1. orthorhombic calcium titanium oxide (Pnma, #62): DFT-r2SCAN a 5.451 angstrom, cell parameter along the b axis 7.624 angstrom, cell parameter along the c axis 5.362 angstrom, volumetric mass density 4.052 g cm⁻³, avg. NN distance rNN 2.032 angstrom [expt.: a = 3.81 Å (perovskite, idealised cubic cell, true symmetry lower, on the paper's own axes), density = 4.02 g/cm³ (298 K)]
2. LiVCoAl (F-43m, #216), (001) in-plane biaxial strain of -1.2%: PET-OMat-S (machine-learned potential) (remark: without LO-TO splitting) ω_max(Γ) 520 cm-1